Calculations on Cd6S5Te (space group C2) with WC (remark: doubtful: it includes the strain energy of another functional's geometry) yield a formation energy of -0.58 eV atom⁻¹.
Calculations on AlAs7Ga5In2Sb (space group Pm) with MACE-MPA-0+D3(BJ) (machine-learned potential) yield a formation energy of -0.23 eV atom⁻¹.
With DFT (LDA), we obtain for a nanosheet of Cu2S4V (space group P-42m) (number of layers: 1) a formation energy of -0.55 eV atom⁻¹.
Calculations on CoSi2Zr3 (space group Pnma) with DFT-PBEsol yield a formation energy of -0.83 eV atom⁻¹.
With DFT-r2SCAN, we obtain for Fe8Mn3Si5 (space group Pm-3m) a formation energy of -0.20 eV atom⁻¹.
Calculations on MgSnZr (space group P4/nmm) with DFT-HSE06 (remark: doubtful: it includes the strain energy of another functional's geometry) yield a formation energy of -0.37 eV atom⁻¹.
Calculations on HfRh3Zr2 (space group Immm) with OFR2 (remark: doubtful: it includes the strain energy of another functional's geometry) yield a formation energy of -0.86 eV atom⁻¹.
With DFT-PBEsol, we obtain for InTe2Tl3 (space group Cm) a formation energy of -0.20 eV atom⁻¹.